Calculated properties

orthorhombic Ag2PdO2 [Immm], for T = 300 K by r2SCAN => a-axis lattice thermal conductivity of a single 100 nm grain 8.7 W/m·K, lattice thermal conductivity along the b axis within a single 100 nm grain 3.8 W/m·K, intragranular κ_lat along the c axis (grain size 100 nm) 0.68 W/m·K
monoclinic BaSF [C2/m], for T = 300 K by r2SCAN => a-axis lattice thermal conductivity of a single 100 nm grain 2.2 W/m·K, lattice thermal conductivity along the b axis within a single 100 nm grain 2.4 W/m·K, intragranular κ_lat along the c axis (grain size 100 nm) 1.7 W/m·K
orthorhombic La2PtO4 [Cmce], for T = 600 K by r2SCAN => a-axis lattice thermal conductivity of a single 100 nm grain 1.3 W/m·K, lattice thermal conductivity along the b axis within a single 100 nm grain 3.8 W/m·K, intragranular κ_lat along the c axis (grain size 100 nm) 4.1 W/m·K
melilite-type Sm2Be2GeO7, for T = 600 K by r2SCAN => a-axis lattice thermal conductivity of a single 100 nm grain 2.6 W/m·K, lattice thermal conductivity along the b axis within a single 100 nm grain 2.6 W/m·K, intragranular κ_lat along the c axis (grain size 100 nm) 2.4 W/m·K
monoclinic MnPtPaO6 [C2/c], for T = 600 K by r2SCAN => a-axis lattice thermal conductivity of a single 100 nm grain 2.8 W/m·K, lattice thermal conductivity along the b axis within a single 100 nm grain 2.0 W/m·K, intragranular κ_lat along the c axis (grain size 100 nm) 2.2 W/m·K
orthorhombic Ba2FeSbS5 [Pnma], for T = 600 K by r2SCAN+rVV10 => a-axis lattice thermal conductivity of a single 100 nm grain 0.69 W/m·K, lattice thermal conductivity along the b axis within a single 100 nm grain 0.75 W/m·K, intragranular κ_lat along the c axis (grain size 100 nm) 0.68 W/m·K
tetragonal BiNiTaO6 [P42nm], for T = 600 K by r2SCAN+U => a-axis lattice thermal conductivity of a single 100 nm grain 3.4 W/m·K, lattice thermal conductivity along the b axis within a single 100 nm grain 3.4 W/m·K, intragranular κ_lat along the c axis (grain size 100 nm) 2.7 W/m·K
high-temperature clinoenstatite (MgSiO3), for T = 600 K by r2SCAN => a-axis lattice thermal conductivity of a single 100 nm grain 3.1 W/m·K, lattice thermal conductivity along the b axis within a single 100 nm grain 2.6 W/m·K, intragranular κ_lat along the c axis (grain size 100 nm) 5.5 W/m·K
Dy2S3 [Pnma], at 300 K by r2SCAN => a-axis lattice thermal conductivity of a single 100 nm grain 2.1 W/m·K, lattice thermal conductivity along the b axis within a single 100 nm grain 3.3 W/m·K, intragranular κ_lat along the c axis (grain size 100 nm) 2.0 W/m·K
tetragonal TiSn2O6 [P42/mnm], for T = 600 K by r2SCAN => a-axis lattice thermal conductivity of a single 100 nm grain 6.0 W/m·K, lattice thermal conductivity along the b axis within a single 100 nm grain 6.0 W/m·K, intragranular κ_lat along the c axis (grain size 100 nm) 6.6 W/m·K
GaVO3 [Cmcm], at 600 K by r2SCAN+U => a-axis lattice thermal conductivity of a single 100 nm grain 10 W/m·K, lattice thermal conductivity along the b axis within a single 100 nm grain 4.4 W/m·K, intragranular κ_lat along the c axis (grain size 100 nm) 6.7 W/m·K
monoclinic La3AlCrS7 [P21], for T = 600 K by r2SCAN => a-axis lattice thermal conductivity of a single 100 nm grain 0.54 W/m·K, lattice thermal conductivity along the b axis within a single 100 nm grain 0.69 W/m·K, intragranular κ_lat along the c axis (grain size 100 nm) 0.56 W/m·K